Computed values

r²SCAN+rVV10 run on clean (010) facet of β-Ga2O3, reaction GaCl3(CO)* + CO(g) → GaCl3(CO)2* at a top Ga atom (originally bonded to 3 O), cell area 1.37 nm² (remark: not checked against measurements; a state may be metastable; the surface is metastable, as it has a lower form) finished: reaction energy of the ligand's uptake = -0.55 eV
ωB97M-V//r²SCAN+rVV10 run on fluorinated α-Al2O3(0001), with 10.2 F per nm², reaction Al(NH3)* + NH3(g) → Al(NH3)2* at a top Al atom (originally bonded to 3 F and 3 O), in a rebuilt form of the surface, 1.37 nm² cell (remark: not checked against measurements; a state may be metastable; the starting site has a lower form; the surface has many rebuilt forms, and lower ones may exist) finished: reaction energy of the ligand's uptake = -1.00 eV
r²SCAN+rVV10 run on GaN(0001), with three F for every four top Ga atoms, reaction Ga* + F* + SiCl4(g) → GaCl* + SiFCl3(g) at a top Ga atom (originally bonded to 3 N and 3 F), cell area 1.40 nm² (remark: not checked against measurements; the polar slab has an unscreened field) finished: reaction energy of the ligand's uptake = -0.99 eV
ωB97M-V//r²SCAN+rVV10 run on non-crystalline HfO2 with 6.7 F atoms per square nanometre, reaction HfI3* + F* + SiI4(g) → HfI4* + SiFI3(g) at a top Hf atom (originally bonded to 5 F and 1 O), cell area 1.19 nm² (remark: not checked against measurements; a state may be metastable; one patch of a glass that a learned potential made; the surface is metastable, as it has a lower form) finished: reaction energy of the ligand's uptake = -0.39 eV
HSE06-D3(BJ)//r²SCAN+rVV10 run on MgF2(110) surface, reaction Mg* + NH3(g) → Mg(NH3)* at a top Mg atom (originally bonded to 5 F), cell area 1.58 nm² (remark: not checked against measurements) finished: reaction energy of the ligand's uptake = -1.37 eV
ωB97M-V//r²SCAN+rVV10 run on δ-ZnCl2(100), reaction Zn* + Cl* + C2H6(g) → Zn(C2H5)* + HCl(g) at a top Zn atom (originally bonded to 4 Cl), 1.82 nm² cell (remark: not checked against measurements) finished: reaction energy of the ligand's uptake = 2.22 eV
rev-vdW-DF2//r²SCAN+rVV10 run on adatom-bearing Co(0001), reaction Co(Me2amd)* + H(Me2amd)(g) → Co(Me2amd)2* + 0.5 H2(g) (Me2amd = N,N'-dimethylacetamidinate) at the added Co atom (originally bonded to 3 Co), cell area 1.31 nm² (remark: not checked against measurements; a state may be metastable) finished: reaction energy of the ligand's uptake = -1.76 eV
ωB97M-V//r²SCAN+rVV10 run on adsorbate-free m-ZrO2(-111), reaction Zr* + iPrOH(g) → Zr(OiPr)* + H* (on O) at a top Zr atom (originally bonded to 6 O), cell area 1.33 nm² (remark: not checked against measurements) finished: reaction energy of the ligand's uptake = -2.02 eV
rev-vdW-DF2//r²SCAN+rVV10 run on HfF4(100) surface, reaction Hf* + F* + C2H6(g) → Hf(C2H5)* + HF(g) at a top Hf atom (originally bonded to 6 F), cell area 1.52 nm² (remark: not checked against measurements) finished: reaction energy of the ligand's uptake = 2.21 eV
RPBE//r²SCAN+rVV10 run on α-AlF3(01-12) at its fivefold site, reaction Al(NMe2)2* + F* + Ga(NMe2)3(g) → Al(NMe2)3* + GaF(NMe2)2(g) at a top Al atom (originally bonded to 5 F), 1.92 nm² cell (remark: not checked against measurements; a state may be metastable) finished: reaction energy of the ligand's uptake = 1.00 eV
r²SCAN+rVV10 run on fluorinated monoclinic HfO2(-111) surface at a F coverage of 18.3 nm⁻², reaction Hf(acac)3* + F* + Sn(acac)2(g) → Hf(acac)4* + SnF(acac)(g) at a top Hf atom (originally bonded to already come out onto the surface, 6.3 Å from its site, and has 6 F), rebuilt surface, 1.31 nm² simulation cell (remark: not checked against measurements; a state may be metastable; crowded by its periodic images; the surface has many rebuilt forms, and lower ones may exist; the surface is metastable, as it has a lower form) finished: reaction energy of the ligand's uptake = 0.47 eV
RPBE//r²SCAN+rVV10 run on β-ZrF4 (100) surface, reaction Zr* + F* + Sn(acac)2(g) → Zr(acac)* + SnF(acac)(g) at a top Zr atom (originally bonded to 6 F), cell area 1.54 nm² (remark: not checked against measurements) finished: reaction energy of the ligand's uptake = -0.54 eV